Computed values

Crystal, Space group, Case, Method, Theoretical bandgap [eV], experiment
Cs2HF, R-3m, "+2.4% uniaxial strain along [0001], other dimensions held", HSE06@PBE, 4.09, -
Zr3SiO8, No. 166, -, DFT-PBE, 2.57, -
potassium tantalum niobium oxide (K2TaNbO6), No. 25, -, HSE06@PBE, 3.65, KTa0.5Nb0.5O3 (alloy): band gap = 3.6 eV
ordered Hf0.25Ti0.75O2, No. 10, -0.5% biaxial strain in the (100) plane, DFT (LDA), 1.98, -